When monoclinic CuSn2As3 (Cc) is calculated with r2SCAN+rVV10, the shear modulus is 33 GPa and the Young's modulus is 84 GPa.
We ran r2SCAN+rVV10 with HSE06 band edges on the SrHfO3(001) [Pnma]/AlAs(110) [F-43m] heterojunction and found that its valence offset (film less substrate) is -3.21 eV and its conduction offset (film less substrate) is 0.557 eV.
We ran r2SCAN on hexagonal WRe3CoIr3 (P-6m2) and found that its magnetic moment is 0.00 μB/atom.
When Ag(100) [Fm-3m] deposited on LiF(100) [Fm-3m] is calculated with r2SCAN+rVV10 with HSE06 band edges (remark: this method failed a lab check: a barrier's change between two metals on one substrate), the electron barrier is 5.67 eV and the hole barrier is 6.18 eV.